According to HSEsol, ZnCu<sub>2</sub>SiSSe<sub>3</sub>(010) in Cm, no. 8 (15.4 Å slab) has a conduction band minimum below the vacuum level of 4.01 eV.
At the rVV10 level, PbMgSe<sub>2</sub>(100) in C2/m, no. 12 (10.1 Å slab) shows a conduction band minimum below the vacuum level of 4.08 eV.
According to LAK, Bi<sub>2</sub>AgS<sub>3</sub>Cl(010) in P2<sub>1</sub>/m, no. 11 (9.9 Å slab) has a conduction band minimum below the vacuum level of 3.87 eV.
According to r2SCAN+D3(BJ), a nanosheet of TiHf<sub>3</sub>Se<sub>8</sub> in P2/m, no. 10 (layer count 1) has a conduction band minimum below the vacuum level of 5.34 eV.
At the GGA-PBEsol level, SnGe<sub>2</sub>Se<sub>2</sub>Te(010) in Cmc2<sub>1</sub>, no. 36 (9.1 Å slab) shows a conduction band minimum below the vacuum level of 3.85 eV.
At the r²SCAN level, the (11-20) surface of CsAuF6 in R-3 (11.9 Å film) shows a conduction band minimum below the vacuum level of 6.30 eV.
At the HSE level, SrSeO<sub>4</sub>(100) in Cmcm, no. 63 (11.2 Å slab) shows a conduction band minimum below the vacuum level of 2.67 eV.
At the vdW-DF2 level, AlGa<sub>2</sub>PAs<sub>2</sub>(010) in Imm2, no. 44 (7.9 Å slab) shows a conduction band minimum below the vacuum level of 4.03 eV.
At the HISS level, Ga<sub>2</sub>In<sub>2</sub>P<sub>3</sub>As(010) in Cm, no. 8 (10.1 Å slab) shows a conduction band minimum below the vacuum level of 3.61 eV.
At the HISS level, a nanosheet of Ti<sub>2</sub>Hf<sub>3</sub>Se<sub>10</sub> in C2/m, no. 12 (thickness of 2 layers) shows a conduction band minimum below the vacuum level of 5.11 eV.
At the HSE level, SrTeO<sub>4</sub>(010) in P2/c, no. 13 (6.0 Å slab) shows a conduction band minimum below the vacuum level of 2.62 eV.
At the r²SCAN level, the BaAgBiS3 (010) surface in P2_1/m, monoclinic (8.2-Å-thick slab) shows a conduction band minimum below the vacuum level of 3.06 eV.
At the revTPSS level, a nanosheet of ReSTe in P-1, no. 2 (layer count 1) shows a conduction band minimum below the vacuum level of 3.99 eV.
At the HSE level, Al<sub>2</sub>Ga<sub>3</sub>P<sub>3</sub>Sb<sub>2</sub>(100) in Imm2, no. 44 (8.1 Å slab) shows a conduction band minimum below the vacuum level of 3.93 eV.
At the GGA-PBEsol level, SnMg<sub>3</sub>Se<sub>4</sub>(100) in I-42m, no. 121 (15.4 Å slab) shows a conduction band minimum below the vacuum level of 5.29 eV.
According to OFR2, a sheet of Pt3TeS5 in Cm (2 layers) (remark: doubtful) has a conduction band minimum below the vacuum level of 4.16 eV.
According to GGA-PBEsol, HfNH(110) in F-43m, no. 216 (7.0 Å slab) has a conduction band minimum below the vacuum level of 2.65 eV.
At the r2SCAN+rVV10 level, a nanosheet of VOCl in Pmmn, no. 59 (thickness of 2 layers) shows a conduction band minimum below the vacuum level of 5.58 eV.
At the HSE level, SnCu<sub>2</sub>Sr(11-20) in R-3m, no. 166 (4.4 Å slab) (remark: doubtful: this k-mesh is coarse for a metal) shows a conduction band minimum below the vacuum level of 3.23 eV.
At the GGA-PBEsol level, a nanosheet of AlPSiS (remark: doubtful) shows a conduction band minimum below the vacuum level of 4.39 eV.
At the HSE level, ZnCdMg<sub>2</sub>O<sub>4</sub>(010) in Cm, no. 8 (6.7 Å slab) shows a conduction band minimum below the vacuum level of 3.32 eV.
At the TASK level, the (100) surface of SrAl2Te4 in I422 (16.4 Å film) shows a conduction band minimum below the vacuum level of 2.81 eV.
At the GGA-PBEsol level, Zn<sub>4</sub>CdS<sub>5</sub>(100) in Imm2, no. 44 (7.7 Å slab) shows a conduction band minimum below the vacuum level of 3.81 eV.
According to HSE, OsRb<sub>2</sub>F<sub>6</sub>(110) in Fm-3m, no. 225 (12.2 Å slab) has a conduction band minimum below the vacuum level of 3.85 eV.
According to HSE, the (11-20) surface of In4P3Sb in R3m (10.7 Å film) has a conduction band minimum below the vacuum level of 3.85 eV.
According to r²SCAN, a nanosheet of CoBr<sub>2</sub> in P-3m1, no. 164 (layer count 1) has a conduction band minimum below the vacuum level of 5.13 eV.
At the HISS+SOC level, the (11-20) surface of Cs3GaF6 in R-3 (13.4 Å film) shows a conduction band minimum below the vacuum level of 1.16 eV.
At the r2SCAN+D3(BJ) level, a nanosheet of GaIn<sub>2</sub>TeSe<sub>2</sub> in Cm, no. 8 (layer count 1) (remark: doubtful) shows a conduction band minimum below the vacuum level of 3.91 eV.
At the r2SCAN+rVV10 level, a nanosheet of PbClI in P3m1, no. 156 (thickness of 3 layers) (remark: doubtful) shows a conduction band minimum below the vacuum level of 3.72 eV.
At the optB88-vdW level, a nanosheet of PtSn<sub>4</sub>S<sub>8</sub>Se<sub>2</sub> in Cm, no. 8 (layer count 1) shows a conduction band minimum below the vacuum level of 5.40 eV.
According to SOGGA, SnMgK<sub>2</sub>Te<sub>4</sub>(100) in I-42m, no. 121 (4.3 Å slab) has a conduction band minimum below the vacuum level of 3.68 eV.
At the r²SCAN level, V<sub>2</sub>Ga<sub>2</sub>O<sub>7</sub>(010) in C2/m, no. 12 (8.5 Å slab) shows a conduction band minimum below the vacuum level of 4.94 eV.